Computed values

- cubic platinum (Pt) [Fm3̄m], open step edge parallel to [112̄] between (111) terraces, non-reconstructed (465) vicinal slab, 1 ML step height, 13.8 Å terrace width: RPBE on rescaled PBEsol geometries (remark: such dipoles came out smaller than the few measured ones) step dipole moment per period (positive if it lowers the work function) 0.100 D